CsEuI3 (P4/mbm) was studied in r²SCAN+rVV10, where its in-plane (ab) hole effective mass equals 17 mₑ.
Within r²SCAN, triclinic FrSbO(OH)₄ (P1̄, #2) is found to have a m* of holes at 14° from the normal to (001) of 11 mₑ and a hole effective mass mh* at 7° to the [110] axis of 18 mₑ.
monoclinic Ba₂B₂O₅ (P2₁/c, #14) was studied in r²SCAN, where its effective mass of holes along c* equals 6.5 mₑ, its hole effective mass along the b axis equals 14 mₑ and its a-axis hole effective mass equals 16 mₑ.
Within r²SCAN+rVV10, C13H16N2O3 (P-1) is found to have an effective mass of holes at 12° to the ac-plane normal of 3.3 mₑ and a mh at 4° to [100] of 5.3 mₑ.
RbLaMgTe3 (Cmcm) was studied in r²SCAN+rVV10, where its a-axis hole effective mass equals 0.44 mₑ, its hole effective mass along the b axis equals 1.9 mₑ and its mh* along c equals 21 mₑ.
Within r²SCAN+rVV10, monoclinic Hg₂SICl (C2/m, #12) is found to have a hole effective mass along the b axis of 0.53 mₑ and an a-axis hole effective mass of 15 mₑ.
monoclinic Ce(SeO₃)₂ (P2₁/c, #14) was studied in r²SCAN, where its hole effective mass along the b axis equals 2.5 mₑ, its m* of holes at 6° from the normal to (001) equals 2.9 mₑ and its mh at 6° to [100] equals 14 mₑ.
triclinic LiMn(PO₄)₂ (P1̄, #2) was studied in r²SCAN+U, where its effective mass of holes at 11° to the ac-plane normal equals 2.2 mₑ, its mh at 13° to [100] equals 6.7 mₑ and its hole effective mass at 3 degrees from the crystallographic c direction equals 33 mₑ.
C5H11N3S (P21/c) was studied in r²SCAN+rVV10, where its mh at 2° to [100] equals 1.8 mₑ, its hole effective mass along the b axis equals 20 mₑ and its m* of holes at 2° from the normal to (001) equals 37 mₑ.
monoclinic Mn₆O₇F₅ (Cm, #8) was studied in r²SCAN+U, where its hole effective mass at 3 degrees from the crystallographic c direction equals 6.4 mₑ, its hole effective mass along the b axis equals 20 mₑ and its valence-band hole effective mass at an angle of 3° to the reciprocal axis a* equals 28 mₑ.
Within r²SCAN+rVV10, triclinic C₁₁H₁₁BrO₂S (P1̄, #2) is found to have a mh at 20° to [100] of 1.9 mₑ, a hole effective mass mh* at 13° to the [101] axis of 3.1 mₑ and an effective mass of holes at 12° to the ac-plane normal of 10 mₑ.
C22H18N4O6 (P-1) was studied in r²SCAN+rVV10, where its hole effective mass mh* at 14° to the [011] axis equals 3.6 mₑ, its hole effective mass mh* at 24° to the [111̄] axis equals 6.5 mₑ and its hole effective mass mh* at 35° to the [101] axis equals 11 mₑ.
Na3SmY2S6 (C2/m) was studied in r²SCAN, where its hole effective mass along the b axis equals 1.1 mₑ, its a-axis hole effective mass equals 1.1 mₑ and its effective mass of holes along c* equals 1.6 mₑ.
RbLiSr2Br6 (R3) was studied in r²SCAN+rVV10, where its in-plane (ab) hole effective mass equals 7.3 mₑ and its mh* along c equals 7.8 mₑ.
Within r²SCAN, orthorhombic NaLiMgCl₄ (Imma, #74) is found to have an a-axis hole effective mass of 1.3 mₑ, a mh* along c of 10 mₑ and a hole effective mass along the b axis of 27 mₑ.
Within r²SCAN, α-NbO(PO₄) is found to have an in-plane (ab) hole effective mass of 3.0 mₑ and a mh* along c of 2.0 mₑ.
orthorhombic C₈H₅F₆NO₄S₂ (Fdd2, #43) was studied in r²SCAN+rVV10, where its a-axis hole effective mass equals 1.2 mₑ.
Within r²SCAN, Sr3Si4P6 (P21/m) is found to have a hole effective mass along the b axis of 0.47 mₑ, a hole effective mass mh* at 6° to the [101̄] axis of 0.93 mₑ and a hole effective mass mh* at 17° to the [101] axis of 1.8 mₑ.
CsKPo (P4/nmm) was studied in r²SCAN+rVV10, where its in-plane (ab) hole effective mass equals 1.4 mₑ and its mh* along c equals 18 mₑ.
monoclinic CaSiO₃ (P2₁/c, #14) was studied in r²SCAN, where its hole effective mass along the b axis equals 3.6 mₑ and its mh* along c equals 8.6 mₑ.
trigonal CsTlSnCl₆ (P312, #149) was studied in r²SCAN+rVV10, where its in-plane (ab) hole effective mass equals 6.4 mₑ and its mh* along c equals 11 mₑ.
Within r²SCAN+U+rVV10, trigonal Tl₃Cd₂MnCl₉ (P3̄m1, #164) is found to have an in-plane (ab) hole effective mass of 0.75 mₑ and a mh* along c of 0.86 mₑ.
monoclinic Nb₂SiTe₄ (P2₁/c, #14) was studied in r²SCAN+rVV10, where its hole effective mass along the b axis equals 0.56 mₑ, its mh at 14° to [100] equals 1.1 mₑ and its m* of holes at 14° from the normal to (001) equals 1.5 mₑ.
D-type Ho₂S₃ was studied in r²SCAN, where its hole effective mass mh* at 13° to the [101̄] axis equals 0.85 mₑ, its hole effective mass along the b axis equals 1.1 mₑ and its hole effective mass mh* at 17° to the [101] axis equals 2.3 mₑ.